Calculations on the (001) facet of N2ScY [I4_1/amd] (11.6 Å film) with PBEsol (remark: doubtful: the gap is so narrow that the bands may be crossed or inverted) yield a calculated E_gap of 0.03 eV. Calculations on a neutral phosphorus vacancy (site 4 of 4) in P [Amm2] (24-atom cell) with rVV10 yield a total spin magnetic moment of the cell of 1 μB and a largest local magnetic moment (spin contribution) of 0.263 μB. Calculations on the (010) facet of Ag2AsS3 [Imm2] (11.4 Å film) with r2SCAN+D3(BJ)-ATM yield a mean density of states in a window of roughly ±0.2 eV centred on E_F of 0.338 states/eV per atom. Calculations on the (11-20) facet of Ba2Rh [P-3m1] (11.1 Å film) with PET-OMAD-S (machine-learned potential) yield an E_surf of 0.22 J/m^2. With PET-OMAD-S (machine-learned potential), we obtain for Al4C6HfZr2 [R-3m] a lowest ω_opt(Γ) (< 0 if imaginary) of 93.33 cm-1. With PBEsol, we obtain for the (001) facet of rutile F2Mg [P4_2/mnm] (13.8 Å film) an ionization potential (IP) of 7.82 eV. Calculations on a neutral selenium monovacancy (site 2 of 4) in KLaSe4Si [P2_1] (28-atom cell) with TPSSh yield a calculated largest spacing between adjacent energy levels near the Fermi level of 2.461 eV and a calculated energy separation between the highest filled and lowest empty states of 2.461 eV. With optPBE-vdW, we obtain for Ga substituting for Si (site 3 of 3) in Si4GeSn3 [Pmm2] (1 in 16) a mean density of states in a window of roughly ±0.4 eV centred on E_F of 0.172 states/eV per atom. With r2SCAN+SOC, we obtain for Hf3Rh2PdAl3 [P-62m] a mean density of states in a window of roughly ±0.2 eV centred on E_F of 0.430 states/eV per atom. Calculations on the (010) surface of CdZn2O3 [Cc] (5.0 Å film) with SevenNet-0 (machine-learned potential) yield an E_surf of 0.78 J/m^2. With r2SCAN, we obtain for Al7AsP4Sb2 [P1] (remark: doubtful) a m_e* of 0.32 m_0. Calculations on a neutral oxygen monovacancy (site 2 of 3) in tavorite-type FeHO5S (32-atom cell) with B1WC (remark: not the ground state) yield a calculated largest spacing between adjacent energy levels near the Fermi level of 2.273 eV, a calculated energy separation between the highest filled and lowest empty states of 2.273 eV, a total spin magnetic moment of the cell of 20 μB and a largest local magnetic moment (spin contribution) of 4.226 μB. With optB88-vdW, we obtain for a neutral hafnium monovacancy (site 2 of 2) in CaHf4S8 [R-3m] (26-atom cell, from the pure elements) (remark: doubtful: it includes the strain energy of another functional's geometry) a defect formation energy of 5.58 eV. With MS-B86bl, we obtain for vanadium incorporated on the hafnium sublattice (next to 3 N) in CHf3N3Zr3 [Cm] (1 in 9) a mean density of states in a window of roughly ±0.4 eV centred on E_F of 0.478 states/eV per atom. Calculations on CCr3N [Cmcm] with PBEsol+DMFT yield a highest long-lived on-site d-electron moment in the paramagnetic (PM) phase of 0.333 μB, a largest instantaneous d-shell magnetic moment of 1.966 μB and a quasiparticle mass enhancement of 1.393. With r2SCAN, we obtain for AuBi6Pd3Sb2 [R-3] a mean density of states in a window of roughly ±0.4 eV centred on E_F of 0.413 states/eV per atom.